Calculated properties

Compound & Space group & Case & Theory & Remark & Result \\
\hline
free-standing (001) slab of polar orthorhombic (Pca21) Hf$_{0.5}$Zr$_{0.5}$O$_{2}$ with 6 cation layers & - & polar axis c, Hf and Zr in alternate planes, 1×2 cell, with 2 × (OH⁻ added on the positive face and H⁺ added on the negative face), doped with 2 Y for Hf and 1 O vacancy per 53 Å² cell, dopants in the middle layers & r²SCAN+rVV10 & not checked against measurements; the doped film is only metastable; includes a lasting rearrangement of the host; sensitive to the arrangement of H; its sign can depend on which middle layer the dopants took & Δ[E$_{vac}$(+P face) − E$_{vac}$(−P face)] on doping -0.74 eV \\
gas-phase reaction Hf(MeCp)(OtBu)3 → Hf(MeCp)(OtBu)2 + OtBu & - & - & r²SCAN-D4//PBE0-D3(BJ) & not checked against measurements & enthalpy of bond dissociation at 298 K 456.3 kJ mol⁻¹ \\
clean W(110) & - & reaction SiH2I2 → SiH2I* + I* at a full inhibitor layer of butanethiol (bound by BuSH → C4H9* + S* + ½ H2; 2.7 per nm²), cell footprint 1.48 nm² & r²SCAN+rVV10 & not checked against measurements; other bonds change too; the inhibitors move aside, over an unknown barrier & ΔE, separated reactants → adsorbed products -3.26 eV \\
monoclinic ScAl$_{7}$N$_{8}$ (scandium aluminum nitride) & Cm & chromium incorporated on the aluminum sublattice, ordered alloy, Wyckoff position 2a, coordinated by 4 N at an average distance of 1.91 Å & HSE & this method missed its lab check on levels & PL FWHM (300 K, electron capture, initial charge +1) 0.68 eV \\
amorphous In-Ga-Zn oxide (In:Ga:Zn = 3:1:1) & - & In atom (bonded to 5 O; to 6 O without the defect; 3.02 Å from the defect) at an O vacancy (charge +2; the missing O was bonded to 2 In and 2 Zn; nearest metals In at 2.0 Å, Zn at 2.3 Å, Zn at 2.3 Å, In at 3.0 Å and Zn at 3.4 Å) & r²SCAN & such values missed their lab check, which had only other elements; a learned potential made the glass; includes a lasting rearrangement of the glass & ¹¹⁵In nuclear quadrupole coupling constant (C_Q) -108 MHz; asymmetry parameter η of the electric field gradient tensor 0.49 \\
amorphous In-Ga-Zn oxide (In:Ga:Zn = 1:4:1) & - & O atom (bonded to 3 Ga; 3.65 Å from the defect) at interstitial H (charge -1; as a hydroxyl; nearest metals Ga at 2.4 Å, Ga at 2.4 Å, Ga at 2.4 Å, Ga at 2.5 Å and Ga at 2.8 Å) & r²SCAN & not checked against measurements; a learned potential made the glass; it may ionize in a larger cell; metals trap two of the electrons, and in HSE06 such forms are almost never as stable as charge +1; without the cell's charged background, about 0.2 eV higher per unit of positive charge; with the core hole its sign may differ & initial-state ΔBE(O 1s) vs. the O mean in the defect-free film -0.05 eV; defect-induced initial-state shift in the O 1s binding energy of the same atom 0.14 eV \\
reaction SiBr* + H* → HBr* + Si* on Si/Ti-terminated C54-TiSi2(131) (axes a < b < c) & - & - & RPBE//rev-vdW-DF2 & not checked against measurements & energy of reaction with all species adsorbed separately 0.57 eV \\
amorphous indium gallium oxide with an atomic In:Ga ratio of 1:1 & - & In atom (neighbours O at 2.03, 2.12, 2.13, 2.23 and 2.29 Å; nearest metal Ga at 3.09 Å; 2.73 Å from the defect) at interstitial H (charge +1; as a hydroxyl; nearest metals Ga at 2.4 Å, In at 2.7 Å, In at 2.8 Å, Ga at 3.1 Å and Ga at 3.3 Å) & r²SCAN & not checked against measurements; a learned potential made the glass; without the cell's charged background, about 0.2 eV higher per unit of positive charge; with the core hole its sign may differ & initial-state ΔBE(In 1s) vs. the In mean in the defect-free film 0.26 eV; defect-induced initial-state shift in the In 1s binding energy of the same atom 0.46 eV \\
monoclinic zirconia & P2$_{1}$/c & hydrogen interstitial defect complexed with carbon incorporated on the oxygen sublattice, charge -1, at a 4-fold site of O, C1 symmetry, local vibrational mode: the 2nd highest of 2, a bend or wag of H across its bond to C & r²SCAN & the structure may be metastable in r2SCAN & harmonic vibrational wavenumber 1007 1/cm \\
CCHCHCHCC* + O* → CCCHCHCC* + OH* step on the (111) surface of Mo & - & - & harmonic transition-state theory on optB88-vdW//rev-vdW-DF2 & the same calculation in rev-vdW-DF2 missed its lab check on barriers & log10 of the forward rate coefficient in s⁻¹ per surface site at 200 °C, for unit coverages of the reactants -1.3; log10 of the forward rate coefficient in s⁻¹ per surface site at 300 °C, for unit coverages of the reactants 1.3; log10 of the forward rate coefficient in s⁻¹ per surface site at 400 °C, for unit coverages of the reactants 3.1; log10 k$_{b}$ (s⁻¹ per site, unit coverages) at 300 °C 1.8 \\
HfSiO$_{4}$ in the amorphous state & - & reaction Hf-O + H2 → Hf-H + H-O of one molecule with one Hf-O bond, one representative bond, d(Hf–O) = 2.06 Å, forming ∠Hf–O–Hf = 111° and 115°, attacked Hf bound to 6 O, leaving O to 3 Hf & r²SCAN+rVV10 & barely checked against measurements; a learned potential made the glass; other bonds change too; probably about 0.2 eV too low, to judge by coupled cluster on molecules; the search is unsure in glasses with a metal; the attacked bond doesn't fully break & transition-state energy relative to the gas-phase molecule and pristine glass 1.62 eV; activation energy relative to the molecule's lowest-energy state next to the bond 1.65 eV \\
beryllium- and silicon-codoped wurtzite AlN, with 8.33% and 8.33% of cation sites occupied, respectively & - & fully relaxed Al$_{40}$Be$_{4}$Si$_{4}$N$_{48}$ supercell, one special quasi-random structure & DFT-LDA & - & c-axis longitudinal acoustic velocity with piezoelectric stiffening 10.89 km s⁻¹ \\
reaction Nb(Cp)* + H* → Nb* + CpH* on Si-terminated NbSi2(10-12) & - & - & rev-vdW-DF2 & this method missed its lab check; the saddle has no imaginary mode on a rigid slab; the saddle is only one stage's, and another may be higher; the barrier may be too low, as DFT didn't follow the whole path; DFT didn't follow the whole path & activation barrier from reactants adsorbed at infinite separation 3.72 eV \\
isolated system of one neutral sodium atom and one neutral titanium atom & - & energies in the center-of-mass system, collision at zero impact parameter, lowest state found & scalar-relativistic Hartree-Fock & not checked against measurements & r$_{min}$(E = 1 eV) 2.540 Å; r$_{min}$(E = 3 eV) 1.957 Å; r$_{min}$(E = 10 eV) 1.484 Å; r$_{min}$(E = 30 eV) 1.191 Å; r$_{min}$(E = 100 eV) 0.870 Å; r$_{min}$(E = 300 eV) 0.610 Å \\
H at a subsurface interstitial site of Si-terminated tetragonal WSi$_{2}$(112) & - & H in its lowest-energy position at depths up to 2.15 Å, 1.2 atoms nm⁻² & RPBE on rescaled rev-vdW-DF2 geometries & the same calculation in rev-vdW-DF2 missed its lab check on pure metals & absorption energy of H relative to ½ H$_{2}$(g) (negative = exothermic) 0.81 eV; ΔE vs. H(ads) 1.36 eV \\
rutile TiO$_{2}$ with 2 Al_Ti and 1 V_O per 8-f.u. cell & - & most stable configuration found, (101)-oriented film, -2% in-plane biaxial strain, P1 symmetry, axes of the ideal rutile cell & GGA-PBEsol & the same calculation in PBEsol on the r2SCAN+rVV10 structure missed its lab check & clamped-ion permittivity ε$_{∞}$,a 5.65; ion-clamped dielectric constant along b 5.61; optical dielectric constant along the c axis 6.49 \\
(2×2)-O/Ru(0001) (0.25 ML, hcp hollow) & - & F atom (bonded to Mo, and to Ru of the surface; one of 3 alike) of intact adsorbed MoF6, adsorbed at an areal density of 0.99/nm² & r²SCAN+rVV10 & partly dissociated, with a bond stretched by over 18% & d(F–Mo) 2.11 Å; interatomic distance of the F-Ru bond (adsorbate to substrate) 2.13 Å; height above the topmost non-hydrogen atom of the adsorbate-free surface 0.8 Å \\
clean Ir(111) & - & reacted ClF3 (split into Cl (on Ir) and 3 × F (on Ir)), adsorbed at an areal density of 0.98/nm² & r²SCAN on r²SCAN+rVV10 geometries & other products may be lower & WF after adsorption 6.40 eV \\
In$_{2}$O$_{3}$ in the amorphous state & - & O atom (bonded to 3 In; 2.83 Å from the defect) at an O vacancy holding one H (charge -1; as H on metal; the missing O was bonded to 3 In; nearest metals In at 2.1 Å, In at 2.4 Å, In at 2.5 Å, In at 3.2 Å and In at 3.6 Å) & r²SCAN & not checked against measurements; a learned potential made the glass; it may ionize in a larger cell; metals trap two of the electrons, and in HSE06 such forms are almost never as stable as charge +1; includes a lasting rearrangement of the glass; without the cell's charged background, about 0.2 eV higher per unit of positive charge; with the core hole its sign may differ & initial-state ΔBE(O 1s) vs. the O mean in the defect-free film -0.37 eV; defect-induced initial-state shift in the O 1s binding energy of the same atom 0.12 eV \\
SiH(SiH$_{3}$)$_{2}$-SiH$_{3}$ + H2O (aqueous Si–Si cleavage assisted by H2NCH2CH2NH2, Si cluster model) & - & with 3 extra explicit water molecules and 1 M etchant, via an associative route & LC-ωPBE-D3(BJ)/SMD//B3LYP-D4 & this method missed its lab check; the change with temperature is unreliable & common logarithm of the transition-state theory (TST) rate per bond per second in 1 molar etchant at 80 °C -1.5 \\
hydroxylated (101) face of α-cristobalite (SiO$_{2}$) bearing 4.9 Q³ silanols per nm² & - & etch step (*O)3Si(SH) + HCl(g) → (*O)2SiCl(SH) + *OH (HCl breaking the Si-O back bond), computational cell spanning 1.63 nm² in the surface plane & transition-state theory on HSE06-D3(BJ)//r²SCAN+rVV10 with a ωB97M-V cluster correction & r2SCAN+rVV10 missed its lab check on barriers & log10 of the reaction rate per free site in s⁻¹ from the gas phase at 1 Torr and 25 °C -23.3; log10 of the reaction rate per free site in s⁻¹ from the gas phase at 1 Torr and 250 °C -12.3; log10 of the reaction rate per free site in s⁻¹ from the gas phase at 1 Torr and 600 °C -6.3; log₁₀ of the surface reaction rate constant k (s⁻¹) from the adsorbed state at 25 °C -19.7; log₁₀ of the surface reaction rate constant k (s⁻¹) from the adsorbed state at 250 °C -5.8; log₁₀ of the surface reaction rate constant k (s⁻¹) from the adsorbed state at 600 °C 1.5 \\
hydrogen interstitial defect in amorphous In-Ga-Zn oxide of metal composition In:Ga:Zn = 4:2:3 & - & averaged over sites & HSE06 (relaxed in HSE06) + transition-state theory with r²SCAN prefactors & a learned potential made the glass; not checked against measurements & common logarithm of the proton jump frequency in s⁻¹ from one O to another over the lowest barrier, charge state +1, at 100 °C 5.1; common logarithm of the proton jump frequency in s⁻¹ from one O to another over the lowest barrier, charge state +1, at 250 °C 7.3; common logarithm of the proton jump frequency in s⁻¹ from one O to another over the lowest barrier, charge state +1, at 400 °C 8.6 \\
gaseous NF2⁺ & - & singlet, cation of: nitrogen difluoride & ωB97X-D3(BJ) & - & zero point energy (ZPE) 0.213 eV \\
one added water molecule (whole or as two hydroxyls) in amorphous In-Zn oxide (In:Zn = 1:3) & - & at a site beside a void where it rests at charge 0 as two hydroxyls, with O bonded to Zn at 2.05 Å, Zn at 2.10 Å, In at 2.15 Å, and O bonded to Zn at 2.04 Å, Zn at 2.08 Å, Zn at 2.10 Å, Fermi level at the conduction band minimum, against water vapour & HSE06 (relaxed in HSE06) & a learned potential made the glass; not checked against measurements, and a related check on crystals missed; without dispersion; one site in one model & ΔE$_{f}$ (charge 0) -0.59 eV \\
amorphous Ta$_{2}$O$_{5}$ surface bearing 4.7 OH groups per nm² & - & tricarbonyl(trimethylenemethane)ruthenium adsorbed on a full inhibitor layer of (dimethylamino)trimethylsilane (bound by SiMe3(NMe2) + H* → SiC3H9* + C2H7N; 3.9 per nm²), less one molecule per cell,, cell footprint 1.27 nm² & HSE06-D3(BJ)//r²SCAN+rVV10 & not checked against measurements; one patch of a glass that a learned potential made; the slab has a lower form & non-dissociative adsorption energy (negative if bound) -0.55 eV \\
tetragonal Nb$_{3}$Si$_{2}$ (niobium silicide) & P4/mbm & - & rev-vdW-DF2 & - & nearest-neighbour Nb-Nb distance 3.050 Å; shortest Nb-Si interatomic distance 2.593 Å; nearest-neighbour Si-Si distance 2.436 Å \\
the gas-phase reaction RuO3 → RuO + O2 & - & - & PBE0-D3(BJ) & - & magnitude of the imaginary vibrational wavenumber at the saddle point 555 1/cm; shortest Ru-O distance in the transition state (breaking bond) 1.836 Å; longest Ru-O distance in the transition state (breaking bond) 1.843 Å; r‡(O–O), forming bond 1.861 Å \\
silicon (Si) & - & substitutional molybdenum, net spin moment: 2 μB for charge 0, 1 μB for charge -1 & HISS & one charge would lose its carrier to a band & mass-weighted lattice relaxation ΔQ between the 0 and -1 charge states 0.64 amu^½ Å; largest shift in atomic position between the relaxed 0 and -1 charge states 0.04 Å \\
cubic platinum dialuminide (PtAl$_{2}$) & Fm-3m & - & PBEsol + defect scattering theory & not checked against measurements; spin-orbit coupling would change it & residual resistivity increase per atomic percent of excess Pt in the dilute limit, with Pt self-interstitials accommodating the off-stoichiometry 6.36 μΩ-cm \\
gas-phase dissociation Al(NEtMe2)⁺ → Al + NEtMe2⁺ & - & - & ωB97M-V//ωB97X-D3(BJ) & not checked against measurements & E$_{diss}$ at 0 K 3.84 eV \\
clean Al(111) & - & reaction MoOCl4 → MoOCl3* + Cl* (dissociative adsorption), cell cross-section 1.10 nm² parallel to the surface & RPBE//r²SCAN+rVV10 & r2SCAN+rVV10 missed its lab check on barriers; a lower path may exist; a structure isn't fully relaxed & transition-state energy relative to the separated reactants -1.07 eV; activation energy for the back reaction 0.68 eV \\
Σ53 (6-41)[11-2] symmetric tilt grain boundary in fcc Rh & - & - & LAK + Landauer transport & the same calculation in r2SCAN missed its lab check & RA product 0.334 fΩ m²; mean electron reflection probability 44.0 %; Landauer conductance per unit area 1.317 ×10¹⁵ S/m² \\